First-principles data

Ba9La2Ti12O36 (P3m1) by r²SCAN → largest longitudinal piezoelectric stress coefficient 8.89 C/m², largest longitudinal piezoelectric strain coefficient 215.5 pC/N, largest longitudinal piezoelectric voltage coefficient 81.3 mV m/N, largest piezoelectric shear coefficient 437.7 pC/N, hydrostatic piezoelectric coefficient 32.5 pC/N, largest coupling of a longitudinal thickness vibration 44.9 %
monoclinic GaFeBi$_{2}$O$_{6}$ (Pc) by r2SCAN+U → largest longitudinal piezoelectric stress coefficient 5.14 C/m², largest longitudinal piezoelectric strain coefficient 135.2 pC/N, largest piezoelectric shear coefficient 270.1 pC/N, hydrostatic piezoelectric coefficient 28.6 pC/N, largest transverse coefficient e31,f of a clamped film 7.67 C/m²
ScGaO3 (Pna21) by GGA-PBEsol → largest longitudinal piezoelectric stress coefficient 0.43 C/m², largest longitudinal piezoelectric strain coefficient 2.2 pC/N, largest longitudinal piezoelectric voltage coefficient 15.2 mV m/N, largest piezoelectric shear coefficient 4.5 pC/N, hydrostatic piezoelectric coefficient 1.9 pC/N, largest coupling of a longitudinal thickness vibration 0.5 %
monoclinic WMgHoLiN$_{4}$ (Pc) by GGA-PBEsol → largest longitudinal piezoelectric stress coefficient 2.45 C/m², largest longitudinal piezoelectric strain coefficient 46.3 pC/N, largest longitudinal piezoelectric voltage coefficient 185.4 mV m/N, largest piezoelectric shear coefficient 60.4 pC/N, hydrostatic piezoelectric coefficient 15.0 pC/N, largest coupling of a longitudinal thickness vibration 28.5 %